Within r2SCAN, the (111) surface of C15 LaRh2 (Fd-3m) (ending in La over 3 Rh) is found to have a work function of 2.03 eV.

Within r2SCAN, the (010) surface of Cu3PSe3S (Cm) (ending in half a plane of CuSe over CuSe and, on the other side, ending in half a plane of CuSe over CuPSeS) is found to have a mean surface energy of 0.40 J/m² and a mean tensile surface stress averaged over directions of 0.8 N/m.